Simulation summary

According to DD-PBE0, diffusion of the B interstitial or interstitialcy along the Σ3 (111)[1-10] symmetric tilt grain boundary in diamond-cubic Si (charge state of the defect: 0) (remark: not checked against measurements; a filled level lies in the conduction band, so the defect's own charge may not be the cell's; its electronic state is unsure) has an energy change on moving the defect from bulk silicon to its segregation site (negative if trapped) of -0.29 eV.